Crystal  Case  Method  Remark  Result
a free-standing (110) film of 6 cation layers cut from tetragonal (P42/nmc) ZrO2  indexed on a 3.6 × 3.6 × 5.2 Å cell, at -1.5% biaxial strain, bare  r2SCAN+rVV10  not checked against measurements; it may have no barrier to the lower form; only metastable  effective coordination number (ECN) in cation layer 1 from the surface, top and bottom averaged 4.9; effective coordination number (ECN) in cation layer 2 from the surface, top and bottom averaged 6.5; effective coordination number (ECN) in cation layer 3 from the surface, top and bottom averaged 6.8
freestanding (1̄11)-oriented monoclinic Hf₀.₅Zr₀.₅O₂ (P21/c) thin film with a thickness of 5 cation layers  layer-by-layer Hf/Zr alternation, 1 O per surface exchanged for Cl (2 Cl per O) in a 44 Å² cell  r2SCAN+rVV10  not checked against measurements  effective coordination number (ECoN) of cation layer 1 from the higher-vacuum-level surface 6.4; effective coordination number (ECoN) of cation layer 2 from the higher-vacuum-level surface 6.8; effective coordination number (ECoN) of cation layer 3 from the higher-vacuum-level surface 6.7; effective coordination number (ECoN) of cation layer 4 from the higher-vacuum-level surface 6.8; effective coordination number (ECoN) of cation layer 5 from the higher-vacuum-level surface 6.4
freestanding Ga₂O₃ membrane with (2̄01) faces and 6 cation layers, taken from the β polymorph (C2/m)  Miller indices referred to a 12.2 × 3.0 × 5.8 Å cell, 2×1 surface cell, 6 H₂O adsorbed per 45 Å² cell on each surface  r2SCAN+rVV10  not checked against measurements  effective coordination number (ECN) in cation layer 1 from the surface, top and bottom averaged 4.9; effective coordination number (ECN) in cation layer 2 from the surface, top and bottom averaged 4.9; effective coordination number (ECN) in cation layer 3 from the surface, top and bottom averaged 4.9
a free-standing (100) film of 8 cation layers cut from polar orthorhombic (Pca21) HfO2  polar axis c, with 2 H2O taken up on each face per 25 Å² cell  r2SCAN+rVV10  not checked against measurements  effective coordination number (ECN) in cation layer 1 from the surface, top and bottom averaged 6.6; effective coordination number (ECN) in cation layer 2 from the surface, top and bottom averaged 6.7; effective coordination number (ECN) in cation layer 3 from the surface, top and bottom averaged 6.8; effective coordination number (ECN) in cation layer 4 from the surface, top and bottom averaged 6.8
a free-standing (100) film of 12 cation layers cut from rock salt (Fm-3m) AlN  bare  r2SCAN+rVV10  not checked against measurements  effective coordination number (ECN) in cation layer 1 from the surface, top and bottom averaged 5.0; effective coordination number (ECN) in cation layer 2 from the surface, top and bottom averaged 6.0; effective coordination number (ECN) in cation layer 3 from the surface, top and bottom averaged 6.0; effective coordination number (ECN) in cation layer 4 from the surface, top and bottom averaged 6.0; effective coordination number (ECN) in cation layer 5 from the surface, top and bottom averaged 6.0; effective coordination number (ECN) in cation layer 6 from the surface, top and bottom averaged 6.0
free-standing rs-MgO(100) (bulk space group Fm-3m, thickness of 12 cation layers)  clean surface  r2SCAN+rVV10  not checked against measurements  effective coordination number (ECN) in cation layer 1 from the surface, top and bottom averaged 5.0; effective coordination number (ECN) in cation layer 2 from the surface, top and bottom averaged 6.0; effective coordination number (ECN) in cation layer 3 from the surface, top and bottom averaged 6.0; effective coordination number (ECN) in cation layer 4 from the surface, top and bottom averaged 6.0; effective coordination number (ECN) in cation layer 5 from the surface, top and bottom averaged 6.0; effective coordination number (ECN) in cation layer 6 from the surface, top and bottom averaged 6.0
free-standing brookite TiO₂(111) slab with 4 cation layers  bare slab, Miller indices for a 9.2 × 5.4 × 5.1 Å cell  r2SCAN+rVV10  not checked against measurements  effective coordination number (ECN) in cation layer 1 from the surface, top and bottom averaged 4.9; effective coordination number (ECN) in cation layer 2 from the surface, top and bottom averaged 5.6